Simulation summary

- LiTi2SiO2 (P6_3/mmc): DFT (r2SCAN) volume 10.8 Å3/atom
- Al16P8I13Br11 (P1), Te on I's site: the study of a defect (r2SCAN+rVV10, along one configuration coordinate) Huang-Rhys factor of the defect 9.3, room-temperature spectral width of the acceptor emission 0.33 eV
- MgTiVO4 (P4_122), (110) slab: r2SCAN+U ionization potential 3.41 eV
- Sr5PtBi3 (P63/mcm), compare: mixture: RPBE against the same mixture relaxed again RPBE formation energy with respect to the mixture of competing phases 27 meV atom⁻¹
- NiIrGe2 (P2_1/m), (011) slab: PET-MAD, on structures that it relaxed and DFT didn't (remark: on (011), next to Ge, Ir and Ni) E_ads(dissociated H2, adjacent fragments, MLIP//MLIP) -0.04 eV
- GdUO4 (I41/amd): DFT (r2SCAN) enthalpy of formation -3.70 eV per atom
- Sc2WO6 (C2/c): DFT (r2SCAN) enthalpy of formation -3.13 eV per atom
- TiTaC2 (R-3m), (10-14) slab, slab: large: DFT (r2SCAN) ΔE_H* (r2SCAN) 0.13 eV, ΔE_Cl* (r2SCAN) -1.08 eV, r2SCAN adsorption energy of H relative to that of Cl 1.21 eV